Calculated properties

Calculations on an O vacancy with 2 La in place of Hf and Zr beside it near the interface of orthorhombic Hf0.5Zr0.5O2(100) on amorphous SiO2 (within orthorhombic-phase Hf₀.₅Zr₀.₅O₂ at a distance of 0.3 Å from interface 1) with HSE06 (remark: one site in one model; shallow levels aren't counted) yield a stable charge with the Fermi level at the VBM of orthorhombic Hf0.5Zr0.5O2 of 0.00 e and a stable charge with the Fermi level at the CBM of orthorhombic Hf0.5Zr0.5O2 of -2 e.